r2SCAN predicts that NbRuCo4 [F-43m] has a near-Fermi-level density of states (DOS, window half-width ≈ 0.2 eV) of 0.841 states/eV per atom, a spin polarization near the Fermi level of -36.30 % and a largest local spin magnetic moment μ_spin of 1.808 μB.